Simulation summary

Calculations on CaGeTe2 (P4/mmm) with r2SCAN+rVV10 yield a theoretical density of 5.20 g/cm3 and a cohesive energy of the solid of 3.74 eV/atom.
With r2SCAN+rVV10, we obtain for Al2Ge2O7 (C2/c) a theoretical density of 4.14 g/cm3, a signed distance to the hull of all other phases (positive above) of 48 meV per atom and a cohesive energy of the solid of 5.75 eV/atom.